{"compound": "HfC", "space_group": "#225", "system": "substitutional Na impurity at the Hf site", "method": "DFT (r2SCAN)", "q_Bader(Na) [e]": 0.80, "magnetic moment on the Na atom [μB]": 0, "Ω_rel [Å^3]": 2.9, "d_min(Na-C) [Å]": 2.43}
{"compound": "MoP", "space_group": "P-6m2", "system": "Na migration by the interstitial mechanism", "method": "DFT (r2SCAN)", "Bader charge of Na in the lowest-energy configuration [e]": 0.68, "local magnetic moment on Na in the most stable configuration [μB]": 0, "ground-state relaxation volume [Å^3]": 16.7, "d_min(Na-P) in the lowest-energy configuration [Å]": 2.18, "d_min(Na-Mo) in the lowest-energy configuration [Å]": 2.54}
{"compound": "Ta4N3", "space_group": "#139", "system": "Na interstitial defect, vacancy-ordered rock-salt structure", "method": "DFT (r2SCAN)", "q_Bader(Na) [e]": 0.66, "magnetic moment on the Na atom [μB]": 0, "Ω_rel [Å^3]": 14.0, "d_min(Na-Ta) [Å]": 2.25, "d_min(Na-N) [Å]": 2.27}
{"compound": "Ni3Si", "space_group": "#221", "system": "interstitial Na (Na(i)) diffusion", "method": "DFT (r2SCAN)", "Bader charge of Na in the lowest-energy configuration [e]": 0.74, "local magnetic moment on Na in the most stable configuration [μB]": 0, "ground-state relaxation volume [Å^3]": 25.8, "d_min(Na-Ni) in the lowest-energy configuration [Å]": 2.54, "d_min(Na-Si) in the lowest-energy configuration [Å]": 2.65}
{"compound": "Mo2N", "space_group": "#141", "system": "interstitial Na (Na(i)) diffusion", "method": "DFT (r2SCAN)", "Bader charge of Na in the lowest-energy configuration [e]": 0.73, "local magnetic moment on Na in the most stable configuration [μB]": 0, "ground-state relaxation volume [Å^3]": 19.3, "d_min(Na-N) in the lowest-energy configuration [Å]": 2.31, "d_min(Na-Mo) in the lowest-energy configuration [Å]": 2.31}
{"compound": "Na on Ru's site in amorphous Ru80P20", "system": "mean over sites", "method": "DFT (r2SCAN)", "remark": "a learned potential made the glass", "net atomic charge of Na from Bader analysis [e]": 0.75, "atomic volume of Na from Bader analysis [Å^3]": 6.5, "local magnetic moment of Na [μB]": 0, "nearest-neighbor distance of Na [Å]": 2.59}
{"compound": "TaTiN2", "space_group": "#141", "system": "substitutional Na impurity at the Ti site, ordered alloy", "method": "DFT (r2SCAN)", "q_Bader(Na) [e]": 0.82, "magnetic moment on the Na atom [μB]": 0, "Ω_rel [Å^3]": 1.9, "d_min(Na-N) [Å]": 2.23}
{"compound": "quartz (SiO2)", "space_group": "#154", "system": "Al–Na complex (Al(Si)–Na(i)), charge 0, atom: Na with 6 O at 2.16 to 2.65 Å, part of the defect", "method": "DFT (r2SCAN)", "net Bader charge on Na in the ground state [e]": 0.87}
{"compound": "Na on Ni's site in amorphous Ni55W45", "system": "mean over sites", "method": "DFT (r2SCAN)", "remark": "a learned potential made the glass", "net atomic charge of Na from Bader analysis [e]": 0.71, "atomic volume of Na from Bader analysis [Å^3]": 6.1, "local magnetic moment of Na [μB]": 0, "nearest-neighbor distance of Na [Å]": 2.40}